Computed values

At the optB88-vdW//rev-vdW-DF2 level, the reaction Rh(CH2CHCH2)3* + O* → Rh(CH2CHCH2)2* + CH2CHCH2O* on the Rh(111) surface (remark: the same calculation in rev-vdW-DF2 missed its lab check; a lower path, on which other bonds change too, may exist; only an estimate, as no saddle converged) shows a barrier height from the separately adsorbed reactants of 0.19 eV.